Computed values

- O vacancy near the amorphous-Al2O3/bixbyite-In2O3(001) interface, at a depth of 5.2 Å in amorphous Al2O3 from interface 1, 3-fold coordinated by Al: HSE (remark: one site in one model; the defect moves or rebonds away from this site; a nearby site is lower; a lower state of another sort isn't counted; not converged with the cell's size; a lower structure may be missing; this method missed its lab check; includes rebonding) vertical level above valence band of bixbyite In2O3 (charge +1 to +2) 2.03 eV, mass-weighted displacement ΔQ between charge states +2 and +1 17.6 amu^½ Å